Q: What does ωB97M-V//PBE0-D3(BJ) give for the gas-phase reaction ZrEt4 + H2O → ZrEt3(OH) + C2H6 (remark: not checked against measurements)?
A: The reaction enthalpy ΔHr at T = 298 K is -199.6 kJ mol⁻¹, the Gibbs energy change on reaction at 298 K and 1 bar is -198 kJ mol⁻¹, the Gibbs energy change on reaction at 500 K and 1 bar is -199 kJ mol⁻¹ and the Gibbs energy change on reaction at 700 K and 1 bar is -201 kJ mol⁻¹.

Q: What does rev-vdW-DF2//r2SCAN+rVV10 give for a full inhibitor layer of (dimethylamino)trimethylsilane (bound by SiMe3(NMe2) + H* → SiC3H9* + C2H7N) on amorphous TiO2 with 4.1 OH/nm² (1.46 nm² periodic slab, molecular surface concentration 3.4 nm⁻²) (remark: r2SCAN+rVV10 missed its lab check on layers' densities and losses; one patch of a glass that a learned potential made)?
A: The average reaction energy per molecule is -0.95 eV and the reaction energy for re-adsorption of the most weakly bound molecule is -0.92 eV.

Task: estimate the ωB97X-D3(BJ) result for gaseous GeH2(SiH3) (name: dihydrido(silyl)germanium).
Answer: Hirshfeld charge on Ge 0.11 e, net Hirshfeld charge on each monatomic H ligand of the central Ge -0.06 e, net Hirshfeld charge of the SiH3 fragment 0.00 e, Hirshfeld spin density on Ge 0.80, Hirshfeld spin population on each terminal H atom bonded to the central Ge 0.04 and Hirshfeld spin population on the SiH₃ ligand 0.13

Q: What does ωB97M-V/C-PCM//B3LYP-D4 give for the aqueous cleavage of the Ti-O bond of Ti(OH)3-OTi(OH)3 (a cluster model of TiO2) by F⁻ (3 further explicit waters, etchant at 1 mol/L, an alternative to the lowest path found, a path on which the metal first binds the new group) (remark: this method missed its lab check; the metal has fewer neighbors than in many solids, so may react far more easily than its film; the metal may hold too few waters; ωB97M-V's barriers on metals are below measured ones; forms with a further bridge, which can be much lower, were left out)?
A: The ΔG‡ at 25 °C (maximum rise in G from the reactants or any prior minimum) is 54.7 kJ mol⁻¹.

Q: What does HSE06-D3(BJ)//r2SCAN+rVV10 give for the ligand transfer F* + Al(C2H5)3 → C2H5* + AlF(C2H5)2, which hands C2H5 to a top Ga atom (originally bonded to 3 F and 2 O) on fluorinated β-Ga2O3(010), θ(F) = 11.6 nm⁻² (cell area 1.37 nm²) (remark: not checked against measurements; a ligand has nearly transferred in the adsorbed state; the surface is metastable, as it has a lower form)?
A: The initial-state adsorption energy E_ads (negative values indicate binding) is -2.78 eV.

Task: estimate the r2SCAN-D4//ωB97X-D3(BJ) result for gaseous SiCl(OMe)3 (name: chlorotrimethoxysilane) (remark: not checked against measurements; the ion is at best metastable).
Answer: adiabatic EA -0.56 eV and vertical detachment energy (VDE) of the anion 2.07 eV

Task: estimate the detailed balance with unit sticking on rev-vdW-DF2 result for Si-terminated IrSi(011) slab (axes b < a < c) carrying adsorbed CH2CO (remark: this method missed its lab check on binding energies).
Answer: desorption rate constant at 200 °C, log10(k/s⁻¹) -2.6, desorption rate constant at 300 °C, log10(k/s⁻¹) 1.0 and desorption rate constant at 400 °C, log10(k/s⁻¹) 3.6

Task: estimate the harmonic transition-state theory on RPBE//rev-vdW-DF2 result for the reaction Ti(CH3CH(CH2)CH3)I3* + H* → TiI3* + CH3CH(CH3)CH3* on Al-terminated Al3Ti(110) (remark: the path may rise further; only an estimate, as no saddle converged).
Answer: log10(kf/s⁻¹) at 200 °C, per site at unit coverages 8.0, log10(kf/s⁻¹) at 300 °C, per site at unit coverages 8.9, log10(kf/s⁻¹) at 400 °C, per site at unit coverages 9.6 and common logarithm of the rate constant of the back reaction in s⁻¹ per site, at 300 °C and unit coverages -2.8